Compound, Space group, Case, Method, Remark, Substitution energy [eV]
PbSiC2, P-4m2, "In substituting for Si, 1 in 8", LAK, doubtful: it includes the strain energy of another functional's geometry, 1.89
CoNiSi4, R-3m, "silicon-site aluminum (10-fold site), 1 in every 16 substituted", SevenNet-l3i5 (machine-learned potential), -, -0.23
ordered Sn0.5Ge0.5Te, R3m, "germanium-site antimony (site 1 of 2), 1 in every 8 substituted", PBEsol, -, 0.51
ordered GaTe0.5Se0.5, P63mc, "gallium-site germanium (next to 1 Ga and 3 Te), 1 in every 16 substituted", PBE+D3(BJ), doubtful, 1.05
TaWMoN3, R3, "tungsten-site bismuth, biaxial ε∥ = +0.75% on (0001), doping level 1/4", PET-OMat-S (machine-learned potential), -, 4.66
CeCo2Si2, I4/mmm, "La substituting for Ce, 1 in 5", PBE, doubtful: it includes the strain energy of another functional's geometry, 0.25
Sc2GaN3, Cmc21, "scandium-site magnesium, 1 in every 12 substituted", r2SCAN+SOC, doubtful: it includes the strain energy of another functional's geometry, 3.43
Ba2ZrSnO6, Fm-3m, "oxygen-site nitrogen, 1 in every 24 substituted", PBE, -, 5.35
ordered LiCl0.75Br0.25, Cmmm, "chlorine-site tellurium (site 2 of 2), 1 in every 12 substituted", PBE, -, 3.92
InGaSbAs, R3m, "indium-site tin, 1 in every 7 substituted", SCAN, doubtful: it includes the strain energy of another functional's geometry, 0.64
InGaAs2, Amm2, "Hg substituting for Ga (site 1 of 2), 1 in 8", r2SCAN, doubtful: it includes the strain energy of another functional's geometry, 1.68
SnSSe, P3m1, "sulfur-site phosphorus (site 2 of 3), 1 in every 12 substituted", r2SCAN+D3(BJ), -, 2.17
HgReO3, Pm-3m, "rhenium-site indium, 1 in every 8 substituted", r2SCAN+D3(BJ)+SOC, doubtful: it includes the strain energy of another functional's geometry, -0.35
HfZr2TiO8, P-42m, "zirconium-site vanadium, 1 in every 4 substituted", PBE, doubtful: it includes the strain energy of another functional's geometry, 3.97
Zn6S5Se, P3m1, "Br substituting for S (site 4 of 5), 1 in 15", PET-MAD-S 1.6 (machine-learned potential), -, 1.01
ordered W0.5Mo0.5Te2, P-6m2, "tungsten-site vanadium, 1 in every 4 substituted", PET-OMat-S (machine-learned potential), doubtful: it includes the strain energy of another functional's geometry, -0.73
ordered Ta0.5Nb0.5N, Imm2, "tantalum-site zirconium, 1 in every 9 substituted", PBEsol, doubtful: it includes the strain energy of another functional's geometry, -0.22
LiNbO3-type LiTaO3, -, "tantalum-site tungsten, 1 in every 8 substituted", PBE, -, 3.45
Mo3CrN4, P-6m2, "nitrogen-site oxygen (next to 6 Mo), 1 in every 16 substituted", r2SCAN, doubtful, -0.66
GaS, -, "sulfur-site bromine in a sheet, 1 in every 18 substituted", PBEsol, -, 1.58
ordered AlP0.75As0.25, Amm2, "arsenic-site tellurium, biaxial ε∥ = -1.2% on (001), doping level 1/4", revTPSS, doubtful: it includes the strain energy of another functional's geometry, 1.22
ordered Sn0.25Si0.75, P-4m2, "tin-site gallium, 1 in every 8 substituted", LDA, doubtful: it includes the strain energy of another functional's geometry, -0.03
GaVC2, P1, "gallium-site tin (site 5 of 5), 1 in every 10 substituted", PBEsol, -, 0.36
HgCd2S2Se, P3m1, "cadmium-site gallium (next to 1 S and 3 Se), 1 in every 8 substituted", PBE, -, 0.32